MnP-type PdSi (Pnma) by SCAN -> density of states within about 0.4 eV of the Fermi level 0.256 states/eV per atom
hexagonal YInCO (P6_3mc, No. 186) by HSE12s -> theoretical band gap 2.00 eV